Calculated properties

Formula, Symmetry, System, Functional, Remark, Result
NbSnS2Se2, R3m, at 3 GPa, HSE06+D3(BJ), -, computed energy gap 0.00 eV
trigonal ordered Hf1.5Zr0.5BiP, P3m1, -, HSE06, -, heat of formation -1.00 eV per atom
hexagonal CsZnP, P-6m2, uniaxially strained by -0.8% along [1-100], r²SCAN+D3(BJ), doubtful, me* 0.37 m_0
PdNi5, C2/m, no spin, PBEsol, -, V/N 11.1 Å³/atom
tetragonal RuFe3Zn4, P4/mmm, using the RuFe3Al4 cell parameters, HSE06, doubtful: the cell isn't fully relaxed, magnetic moment 1.21 μ_B/atom
HfRhCuZn, I-4m2, -, OFR2, -, heat of formation -0.44 eV per atom
tetragonal Fe2Ni9Sn, P4/mmm, -, PBEsol, -, C44 122.3 GPa; Poisson's ratio (Hill) 0.304; vL (polycrystal) 5.968 km/s; vt (polycrystal) 3.169 km/s; θD from elastic constants 470.8 K
hexagonal SrRhO3, P6_3/mmc, -, PBEsol, without LO-TO splitting, highest Γ-point phonon frequency 645 1/cm